Calculated properties

## La2WN3 (space group Immm)
DFT-r2SCAN results
remark: without scattering by electrons; metallic, and in good metals electrons carry most of the heat; the lattice part leaves out scattering by electrons, so may be too high
aa component of the lattice thermal conductivity tensor at 300 K (BTE with r2SCAN force constants): 10.89 W/(m K)
lattice thermal cond. κ<sub>latt</sub> ∥ b (T = 300 K, r2SCAN, Boltzmann eq.): 6.16 W/(m K)
lattice thermal conductivity κ<sub>L</sub> in the c direction at 300 K from the phonon BTE with the r2SCAN functional: 4.32 W/(m K)
isotopically pure average lattice thermal conductivity at 300 K (r2SCAN, BTE): 7.13 W/(m K)
κ<sub>L</sub> along the highest-κ direction at 300 K (r2SCAN, BTE): 10.89 W/(m K)

## brownmillerite Ba<sub>2</sub>In<sub>2</sub>O<sub>5</sub>
DFT-r2SCAN results
aa component of the lattice thermal conductivity tensor at 300 K (BTE with r2SCAN force constants): 2.72 W/(m K)
lattice thermal cond. κ<sub>latt</sub> ∥ b (T = 300 K, r2SCAN, Boltzmann eq.): 2.63 W/(m K)
lattice thermal conductivity κ<sub>L</sub> in the c direction at 300 K from the phonon BTE with the r2SCAN functional: 2.94 W/(m K)
Λ at κ<sub>cum</sub>/κ<sub>L</sub> = 0.5 (r2SCAN phonon BTE, 300 K): 45.3 nm
isotopically pure average lattice thermal conductivity at 300 K (r2SCAN, BTE): 2.77 W/(m K)
fractional four-phonon contribution to the inverse lifetime of heat-carrying phonons at 300 K from Boltzmann transport theory at the r2SCAN level: 8.2 %

## MgAl2O4 (space group P21/m)
DFT-r2SCAN results
aa component of the lattice thermal conductivity tensor at 300 K (BTE with r2SCAN force constants): 11.07 W/(m K)
lattice thermal cond. κ<sub>latt</sub> ∥ b (T = 300 K, r2SCAN, Boltzmann eq.): 4.79 W/(m K)
lattice thermal conductivity κ<sub>L</sub> in the c direction at 300 K from the phonon BTE with the r2SCAN functional: 5.60 W/(m K)
Λ at κ<sub>cum</sub>/κ<sub>L</sub> = 0.5 (r2SCAN phonon BTE, 300 K): 18.6 nm
isotopically pure average lattice thermal conductivity at 300 K (r2SCAN, BTE): 7.19 W/(m K)
fractional four-phonon contribution to the inverse lifetime of heat-carrying phonons at 300 K from Boltzmann transport theory at the r2SCAN level: 12.1 %
lab value: MgAl2O4 (Fd-3m): thermal conductivity = 15 W/(m K) (ceramic); MgAl2O4 (spinel, Fd-3m): thermal conductivity = 14.6 W/(m K) (298 K)

## ordered Sn<sub>0.875</sub>Si<sub>0.125</sub>O<sub>2</sub> (space group Immm)
DFT-r2SCAN results
aa component of the lattice thermal conductivity tensor at 300 K (BTE with r2SCAN force constants): 15.40 W/(m K)
lattice thermal cond. κ<sub>latt</sub> ∥ b (T = 300 K, r2SCAN, Boltzmann eq.): 16.35 W/(m K)
lattice thermal conductivity κ<sub>L</sub> in the c direction at 300 K from the phonon BTE with the r2SCAN functional: 17.97 W/(m K)
Λ at κ<sub>cum</sub>/κ<sub>L</sub> = 0.5 (r2SCAN phonon BTE, 300 K): 55.8 nm
isotopically pure average lattice thermal conductivity at 300 K (r2SCAN, BTE): 17.05 W/(m K)
fractional four-phonon contribution to the inverse lifetime of heat-carrying phonons at 300 K from Boltzmann transport theory at the r2SCAN level: 5.0 %

## WFeSi (space group F-43m)
DFT-r2SCAN results
aa component of the lattice thermal conductivity tensor at 300 K (BTE with r2SCAN force constants): 37.99 W/(m K)
lattice thermal cond. κ<sub>latt</sub> ∥ b (T = 300 K, r2SCAN, Boltzmann eq.): 37.99 W/(m K)
lattice thermal conductivity κ<sub>L</sub> in the c direction at 300 K from the phonon BTE with the r2SCAN functional: 37.99 W/(m K)
Λ at κ<sub>cum</sub>/κ<sub>L</sub> = 0.5 (r2SCAN phonon BTE, 300 K): 155.6 nm
isotopically pure average lattice thermal conductivity at 300 K (r2SCAN, BTE): 39.11 W/(m K)
fractional four-phonon contribution to the inverse lifetime of heat-carrying phonons at 300 K from Boltzmann transport theory at the r2SCAN level: 1.5 %

## Mg<sub>4</sub>Nb<sub>2</sub>O<sub>9</sub> (space group P-3c1)
DFT-r2SCAN results
aa component of the lattice thermal conductivity tensor at 300 K (BTE with r2SCAN force constants): 7.41 W/(m K)
lattice thermal cond. κ<sub>latt</sub> ∥ b (T = 300 K, r2SCAN, Boltzmann eq.): 7.41 W/(m K)
lattice thermal conductivity κ<sub>L</sub> in the c direction at 300 K from the phonon BTE with the r2SCAN functional: 7.77 W/(m K)
Λ at κ<sub>cum</sub>/κ<sub>L</sub> = 0.5 (r2SCAN phonon BTE, 300 K): 48.5 nm
isotopically pure average lattice thermal conductivity at 300 K (r2SCAN, BTE): 7.60 W/(m K)
fractional four-phonon contribution to the inverse lifetime of heat-carrying phonons at 300 K from Boltzmann transport theory at the r2SCAN level: 5.7 %

## AgCdInS<sub>3</sub> (space group Cm)
r2SCAN+rVV10 results
aa component of the lattice thermal conductivity tensor at 300 K (BTE with r2SCAN force constants): 0.96 W/(m K)
lattice thermal cond. κ<sub>latt</sub> ∥ b (T = 300 K, r2SCAN, Boltzmann eq.): 1.50 W/(m K)
lattice thermal conductivity κ<sub>L</sub> in the c direction at 300 K from the phonon BTE with the r2SCAN functional: 0.87 W/(m K)
Λ at κ<sub>cum</sub>/κ<sub>L</sub> = 0.5 (r2SCAN phonon BTE, 300 K): 9.6 nm
isotopically pure average lattice thermal conductivity at 300 K (r2SCAN, BTE): 1.12 W/(m K)
fractional four-phonon contribution to the inverse lifetime of heat-carrying phonons at 300 K from Boltzmann transport theory at the r2SCAN level: 39.0 %

## ordered CuIn<sub>0.5</sub>Al<sub>0.5</sub>Se<sub>0.5</sub>S<sub>1.5</sub> (space group P1)
DFT-r2SCAN results
aa component of the lattice thermal conductivity tensor at 300 K (BTE with r2SCAN force constants): 5.80 W/(m K)
lattice thermal cond. κ<sub>latt</sub> ∥ b (T = 300 K, r2SCAN, Boltzmann eq.): 5.54 W/(m K)
lattice thermal conductivity κ<sub>L</sub> in the c direction at 300 K from the phonon BTE with the r2SCAN functional: 5.60 W/(m K)
Λ at κ<sub>cum</sub>/κ<sub>L</sub> = 0.5 (r2SCAN phonon BTE, 300 K): 170.7 nm
isotopically pure average lattice thermal conductivity at 300 K (r2SCAN, BTE): 5.67 W/(m K)
fractional four-phonon contribution to the inverse lifetime of heat-carrying phonons at 300 K from Boltzmann transport theory at the r2SCAN level: 13.0 %